Within r²SCAN+U shifted to the HSE06 gap, KSrCrF₆ [P3̄1c] is found to have a direct optical absorption onset E_onset at 1 μm⁻¹ of 6.12 eV, a theoretical absorption threshold measured from the band-gap energy of 0.09 eV, a direct optical absorption onset E_onset at 10 μm⁻¹ of 8.74 eV, a linear absorption coefficient (direct transitions, 589 nm) of 0.00 per μm and a limiting efficiency of a 0.5-micrometre-thick solar cell based on the direct absorption spectrum of 0.0 %. Within r²SCAN+rVV10 shifted to the HSE06 gap, Na₂Cd₃Br₈ [C2/m] is found to have a direct optical absorption onset E_onset at 1 μm⁻¹ of 4.20 eV, a theoretical absorption threshold measured from the band-gap energy of 0.17 eV, a direct optical absorption onset E_onset at 10 μm⁻¹ of 5.01 eV, a linear absorption coefficient (direct transitions, 589 nm) of 0.00 per μm and a limiting efficiency of a 0.5-micrometre-thick solar cell based on the direct absorption spectrum of 0.0 %. PbCoBr₄ [Cmcm] was studied in r²SCAN+U+rVV10 shifted to the HSE06 gap, where its direct optical absorption onset E_onset at 1 μm⁻¹ equals 3.47 eV, its theoretical absorption threshold measured from the band-gap energy equals 0.16 eV, its direct optical absorption onset E_onset at 10 μm⁻¹ equals 3.68 eV, its linear absorption coefficient (direct transitions, 589 nm) equals 0.00 per μm and its limiting efficiency of a 0.5-micrometre-thick solar cell based on the direct absorption spectrum equals 1.4 %. Within r²SCAN shifted to the HSE06 gap, ordered Sn₀.₇₅Ge₀.₂₅O₂ [Immm] is found to have a direct optical absorption onset E_onset at 1 μm⁻¹ of 3.66 eV, a theoretical absorption threshold measured from the band-gap energy of 0.78 eV, a direct optical absorption onset E_onset at 10 μm⁻¹ of 4.95 eV, a linear absorption coefficient (direct transitions, 589 nm) of 0.00 per μm and a limiting efficiency of a 0.5-micrometre-thick solar cell based on the direct absorption spectrum of 0.6 %. AlSiCN [P3m1] was studied in r²SCAN shifted to the HSE06 gap, where its direct optical absorption onset E_onset at 1 μm⁻¹ equals 5.69 eV, its theoretical absorption threshold measured from the band-gap energy equals 1.28 eV, its direct optical absorption onset E_onset at 10 μm⁻¹ equals 5.77 eV, its linear absorption coefficient (direct transitions, 589 nm) equals 0.00 per μm and its limiting efficiency of a 0.5-micrometre-thick solar cell based on the direct absorption spectrum equals 0.0 %. CrSbO₂F₆ [P1̄] was studied in r²SCAN+U+rVV10 shifted to the HSE06 gap, where its direct optical absorption onset E_onset at 1 μm⁻¹ equals 2.82 eV, its theoretical absorption threshold measured from the band-gap energy equals 0.01 eV, its direct optical absorption onset E_onset at 10 μm⁻¹ equals 4.15 eV, its linear absorption coefficient (direct transitions, 589 nm) equals 0.00 per μm and its limiting efficiency of a 0.5-micrometre-thick solar cell based on the direct absorption spectrum equals 2.9 %. BaPb₂Ti₂O₇ [R32] was studied in r²SCAN shifted to the HSE06 gap with spin–orbit coupling, where its direct optical absorption onset E_onset at 1 μm⁻¹ equals 4.52 eV, its theoretical absorption threshold measured from the band-gap energy equals 0.43 eV, its direct optical absorption onset E_onset at 10 μm⁻¹ equals 4.63 eV, its linear absorption coefficient (direct transitions, 589 nm) equals 0.00 per μm and its limiting efficiency of a 0.5-micrometre-thick solar cell based on the direct absorption spectrum equals 0.0 %. Within r²SCAN shifted to the HSE06 gap, Ba₂CaMoO₆ [C2/m] is found to have a direct optical absorption onset E_onset at 1 μm⁻¹ of 3.94 eV, a theoretical absorption threshold measured from the band-gap energy of 0.40 eV, a direct optical absorption onset E_onset at 10 μm⁻¹ of 4.05 eV, a linear absorption coefficient (direct transitions, 589 nm) of 0.00 per μm and a limiting efficiency of a 0.5-micrometre-thick solar cell based on the direct absorption spectrum of 0.3 %. BaInAlF₆ [P3m1] was studied in r²SCAN shifted to the HSE06 gap, where its direct optical absorption onset E_onset at 1 μm⁻¹ equals 5.42 eV, its theoretical absorption threshold measured from the band-gap energy equals 0.32 eV, its direct optical absorption onset E_onset at 10 μm⁻¹ equals 5.45 eV, its linear absorption coefficient (direct transitions, 589 nm) equals 0.00 per μm and its limiting efficiency of a 0.5-micrometre-thick solar cell based on the direct absorption spectrum equals 0.0 %. Within r²SCAN shifted to the HSE06 gap, Sr3TeO4Br2 [Amm2] is found to have a direct optical absorption onset E_onset at 1 μm⁻¹ of 5.32 eV, a theoretical absorption threshold measured from the band-gap energy of 0.74 eV, a direct optical absorption onset E_onset at 10 μm⁻¹ of 5.50 eV, a linear absorption coefficient (direct transitions, 589 nm) of 0.00 per μm and a limiting efficiency of a 0.5-micrometre-thick solar cell based on the direct absorption spectrum of 0.0 %. Within r²SCAN+rVV10 shifted to the HSE06 gap, NaPuI₄ [C2/m] is found to have a direct optical absorption onset E_onset at 1 μm⁻¹ of 3.13 eV, a theoretical absorption threshold measured from the band-gap energy of 0.34 eV, a direct optical absorption onset E_onset at 10 μm⁻¹ of 4.93 eV, a linear absorption coefficient (direct transitions, 589 nm) of 0.00 per μm and a limiting efficiency of a 0.5-micrometre-thick solar cell based on the direct absorption spectrum of 2.2 %. Within r²SCAN shifted to the HSE06 gap, LaAgTiO₄ [P4/nmm] is found to have a direct optical absorption onset E_onset at 1 μm⁻¹ of 3.30 eV, a theoretical absorption threshold measured from the band-gap energy of 0.24 eV, a direct optical absorption onset E_onset at 10 μm⁻¹ of 4.57 eV, a linear absorption coefficient (direct transitions, 589 nm) of 0.00 per μm and a limiting efficiency of a 0.5-micrometre-thick solar cell based on the direct absorption spectrum of 1.8 %. Within r²SCAN shifted to the HSE06 gap, CsAlSi₃O₈ [P1̄] is found to have a direct optical absorption onset E_onset at 1 μm⁻¹ of 7.83 eV, a theoretical absorption threshold measured from the band-gap energy of 0.97 eV, a direct optical absorption onset E_onset at 10 μm⁻¹ of 8.81 eV, a linear absorption coefficient (direct transitions, 589 nm) of 0.00 per μm and a limiting efficiency of a 0.5-micrometre-thick solar cell based on the direct absorption spectrum of 0.0 %. CuAlBr4 [P-42c] was studied in r²SCAN+rVV10 shifted to the HSE06 gap, where its direct optical absorption onset E_onset at 1 μm⁻¹ equals 4.18 eV, its theoretical absorption threshold measured from the band-gap energy equals 0.18 eV, its direct optical absorption onset E_onset at 10 μm⁻¹ equals 5.26 eV, its linear absorption coefficient (direct transitions, 589 nm) equals 0.00 per μm and its limiting efficiency of a 0.5-micrometre-thick solar cell based on the direct absorption spectrum equals 0.0 %. Within r²SCAN shifted to the HSE06 gap, Na2PaNpO6 [P21/c] is found to have a direct optical absorption onset E_onset at 1 μm⁻¹ of 3.14 eV, a theoretical absorption threshold measured from the band-gap energy of 0.02 eV, a direct optical absorption onset E_onset at 10 μm⁻¹ of 5.21 eV, a linear absorption coefficient (direct transitions, 589 nm) of 0.00 per μm and a limiting efficiency of a 0.5-micrometre-thick solar cell based on the direct absorption spectrum of 2.8 %. Within r²SCAN+rVV10 shifted to the HSE06 gap, Na₂Tl₂OBr₂ [I4/mmm] is found to have a direct optical absorption onset E_onset at 1 μm⁻¹ of 3.21 eV, a theoretical absorption threshold measured from the band-gap energy of 0.06 eV, a direct optical absorption onset E_onset at 10 μm⁻¹ of 3.73 eV, a linear absorption coefficient (direct transitions, 589 nm) of 0.00 per μm and a limiting efficiency of a 0.5-micrometre-thick solar cell based on the direct absorption spectrum of 2.7 %.